Calculated properties

Q: What does r2SCAN give for In2SnTeO8 (Cmmm) (600 K)?
A: The intragranular κ_lat along the a axis (grain size 100 nm) is 8.0 W/mK, the lattice thermal conductivity κ_L of an individual 100 nm crystallite along the b axis is 4.5 W/mK and the lattice thermal conductivity κ_L of an individual 100 nm crystallite along the c axis is 8.2 W/mK.

Task: estimate the r2SCAN result for BaH2 (barium hydride) (Pnma) (300 K).
Answer: intragranular κ_lat along the a axis (grain size 100 nm) 3.7 W/mK, lattice thermal conductivity κ_L of an individual 100 nm crystallite along the b axis 4.3 W/mK and lattice thermal conductivity κ_L of an individual 100 nm crystallite along the c axis 3.7 W/mK

Q: What does r2SCAN give for Sr4Hf3SnO12 (P-1) (600 K)?
A: The intragranular κ_lat along the a axis (grain size 100 nm) is 2.1 W/mK, the lattice thermal conductivity κ_L of an individual 100 nm crystallite along the b axis is 2.1 W/mK and the lattice thermal conductivity κ_L of an individual 100 nm crystallite along the c axis is 2.1 W/mK.

Q: What does r2SCAN give for Ca4BiPO (I4mm) (300 K)?
A: The intragranular κ_lat along the a axis (grain size 100 nm) is 2.0 W/mK, the lattice thermal conductivity κ_L of an individual 100 nm crystallite along the b axis is 2.0 W/mK and the lattice thermal conductivity κ_L of an individual 100 nm crystallite along the c axis is 1.2 W/mK.

Task: estimate the r2SCAN+U result for Ca2MnO4 (dicalcium manganate) (I4_1/acd) (300 K).
Answer: intragranular κ_lat along the a axis (grain size 100 nm) 3.5 W/mK, lattice thermal conductivity κ_L of an individual 100 nm crystallite along the b axis 3.5 W/mK and lattice thermal conductivity κ_L of an individual 100 nm crystallite along the c axis 2.5 W/mK

Q: What does r2SCAN+U give for Zn2MnSbO6 (P1) (300 K)?
A: The intragranular κ_lat along the a axis (grain size 100 nm) is 4.1 W/mK, the lattice thermal conductivity κ_L of an individual 100 nm crystallite along the b axis is 3.8 W/mK and the lattice thermal conductivity κ_L of an individual 100 nm crystallite along the c axis is 3.9 W/mK.

Q: What does r2SCAN+U give for Mg14CoVO16 (Pmmm) (600 K)?
A: The intragranular κ_lat along the a axis (grain size 100 nm) is 9.5 W/mK, the lattice thermal conductivity κ_L of an individual 100 nm crystallite along the b axis is 8.3 W/mK and the lattice thermal conductivity κ_L of an individual 100 nm crystallite along the c axis is 8.7 W/mK.

Task: estimate the r2SCAN+U result for Ca2AlVO5 (Cm) (300 K).
Answer: intragranular κ_lat along the a axis (grain size 100 nm) 3.5 W/mK, lattice thermal conductivity κ_L of an individual 100 nm crystallite along the b axis 2.6 W/mK and lattice thermal conductivity κ_L of an individual 100 nm crystallite along the c axis 3.7 W/mK